Simulation summary

When MnAu₃Zn (space group P2₁/m) is calculated with DFT (r2SCAN), the maximum integrated spin magnetization within an atomic sphere is 4.18 Bohr magnetons.
We ran DFT (r2SCAN) on EuCuIn₄ (space group Cmcm) and found that its maximum integrated spin magnetization within an atomic sphere is 6.86 Bohr magnetons.
We ran DFT (r2SCAN) on MgCo₆As₄ (space group P6̄m2) and found that its maximum integrated spin magnetization within an atomic sphere is 1.03 Bohr magnetons.
We ran r2SCAN+U+rVV10 on LiTl₂MnCl₅ (space group Cmc2₁) and found that its maximum integrated spin magnetization within an atomic sphere is 4.47 Bohr magnetons, its average spin splitting within 1 eV below the valence band maximum is 0.011 eV, its avg. spin splitting (CBM to CBM + 1 eV) is 0.005 eV and its ΔE (lowest non-altermagnetic order minus lowest altermagnetic order) is 0.0 meV per magnetic atom.
When Na₂CuSi₄O₁₀ (space group P1̄) is calculated with r2SCAN+U, the maximum integrated spin magnetization within an atomic sphere is 0.75 Bohr magnetons.
When KLuFeO₃ (space group Cmcm) is calculated with r2SCAN+U, the maximum integrated spin magnetization within an atomic sphere is 3.11 Bohr magnetons.
We ran r2SCAN+U on La₃YCu₂O₈ (space group P4mm) and found that its maximum integrated spin magnetization within an atomic sphere is 0.57 Bohr magnetons.
When CuMnScSe₃ (space group P2₁/m) is calculated with DFT (r2SCAN), the maximum integrated spin magnetization within an atomic sphere is 4.46 Bohr magnetons.